Calculated properties

1. W [No. 229], ordered alloy with Li substituting for 1 of 16 W atoms, W15Li cell in Pm-3m, no net charge, uniaxial-stress tension in [100], other stress components zero: DFT (PBEsol) true stress at 1% elongation 3.69 GPa, true stress at 2.5% elongation 8.70 GPa, true stress at 5% elongation 15.8 GPa, true stress at 7.5% elongation 21.1 GPa, true stress at 10% elongation 24.4 GPa, true stress at 12.5% elongation 26.1 GPa
2. Ru [No. 225], under uniaxial strain perpendicular to (100), in-plane lattice parameters fixed: DFT (PBEsol) (remark: past the first instability in r2SCAN) true stress at 9% elongation 36.2 GPa, true stress at 12% elongation 44.0 GPa, true stress at 15% elongation 50.2 GPa, true stress at 18% elongation 54.7 GPa, true stress at 21% elongation 57.6 GPa, true stress at 24% elongation 59.0 GPa